{"formula": "surface reaction TiCl3* → TiCl2* + Cl* on the Al-terminated γ-TiAl(110) surface", "xc": "harmonic transition-state theory on RPBE//rev-vdW-DF2", "remark": "may include the slab's own magnetism", "log₁₀ of the forward rate constant k_f (s⁻¹) at 200 °C": 9.2, "log₁₀ of the forward rate constant k_f (s⁻¹) at 300 °C": 9.8, "log₁₀ of the forward rate constant k_f (s⁻¹) at 400 °C": 10.3, "log10(k_rev/s⁻¹) at 300 °C, per site at unit coverages": 11.5}